First-principles data

compound  case  theory  remark  work function [eV]
C  two-dimensional structure, under an in-plane biaxial strain of -1%  LDA  -  4.6
TiOCl  sheet  LDA  -  5.4
Fe2OTe  two-dimensional structure  GGA-PBEsol  doubtful: the cells may differ in a second way, such as a distortion that only some of them made, so their differences needn't come from the stated change  4.6
TaAsCl  two-dimensional structure, uniaxial strain of +1.6% parallel to the shortest primitive vector  GGA-PBE  doubtful: the cells may differ in a second way, such as a distortion that only some of them made, so their differences needn't come from the stated change  5.1
Mo2ReS3Se3  two-dimensional structure, under an in-plane biaxial strain of -1.5%  GGA-PBEsol  doubtful  4.1
TiSe2  two-dimensional structure, lattice fixed to that of TiS2  LDA  -  5.4
Re3S4Se2  two-dimensional structure  revPBE  doubtful  3.9
InBiPBr  two-dimensional structure, under an in-plane biaxial strain of +1%  LDA  -  5.1
TaInPBr  two-dimensional structure  LDA  doubtful  3.9
VGe2As  sheet, +0.5% biaxial strain in its plane  GGA-PBEsol  doubtful  4.4
YCI  two-dimensional structure, uniaxial strain of +1.5% parallel to the shortest primitive vector  LDA  -  4.7
PdNb2S3Se3  two-dimensional structure  GGA-PBEsol  doubtful  5.4
VSnSe3S  sheet, -0.8% biaxial strain in its plane  GGA-PBEsol  -  5.4
ZrSnSe4  sheet  HSE  -  6.3
NiO  two-dimensional structure, under an in-plane biaxial strain of +1.5%  LDA  -  5.3
MoReSe4  two-dimensional structure, in-plane uniaxial ε = +0.8%, ⊥ shortest lattice translation  r²SCAN  -  4.5
HfZrBi2ICl  two-dimensional structure  rev-vdW-DF2  -  4.5
VNBr  two-dimensional structure, lattice fixed to that of NbNBr  GGA-PBEsol  doubtful  5.2
NbWTe4  sheet  r2SCAN+SOC  -  5.0
HfSnSe2Te2  two-dimensional structure  GGA-PBEsol  doubtful  5.5
CuC2N2S2  two-dimensional structure  r2SCAN+SOC  -  5.6
TaSnS4  two-dimensional structure  r²SCAN  -  5.5
In2GaSe4  two-dimensional structure, under an in-plane biaxial strain of -1.5%  GGA-PBEsol  doubtful  4.1
CrTe2  two-dimensional structure  GGA-PBE  -  5.1